amorphous InGaZnO4, In atom (neighbours O at 2.11, 2.15, 2.17, 2.19 and 2.24 Å; nearest metal Zn at 3.13 Å; 2.07 Å from the defect) with the most spin in its sphere at an O vacancy (charge +1; the missing O was bonded to 3 In and 1 Ga; nearest metals In at 2.1 Å, In at 2.3 Å, Ga at 2.3 Å, In at 2.5 Å and Ga at 3.4 Å) by LAK on r²SCAN geometries (remark: not checked against measurements; a learned potential made the glass; it may ionize in a larger cell; the isotropic part lacks core polarization; this form is never the stable one in HSE06) → isotropic hyperfine constant A_iso of ¹¹⁵In 1351 MHz, principal value of A(¹¹⁵In) with the smallest magnitude 1323 MHz, ¹¹⁵In hyperfine interaction along the principal axis of second-strongest coupling 1324 MHz, largest-magnitude eigenvalue of the In-115 hyperfine matrix 1406 MHz